* MnFeGe (P-62m), neutral Ge vacancy (next to 6 Fe and 3 Mn), 27-atom cell, from the pure elements: DFT (r2SCAN) (remark: doubtful: it includes the strain energy of another functional's geometry) formation energy E_f 1.1 eV
* Pt2 S1 Se5 Sn1 (P3m1), neutral Se vacancy (site 2 of 5), supercell size: 36 atoms, reference: pure elements: SCAN+rVV10 (remark: doubtful: it includes the strain energy of another functional's geometry) formation energy E_f 2.4 eV
* As2 Ba3 Ca3 P4 (P-62m), neutral As interstitial, supercell size: 36 atoms, reference: pure elements: PBEsol+D3(BJ) (remark: doubtful: it includes the strain energy of another functional's geometry) formation energy E_f 0.5 eV
* Ge1 Ni1 Pd1 (P4/nmm), neutral Ge-on-Ni antisite defect, supercell size: 24 atoms, reference: pure elements: hybrid DFT (HSE06) (remark: doubtful: it includes the strain energy of another functional's geometry) formation energy E_f 3.2 eV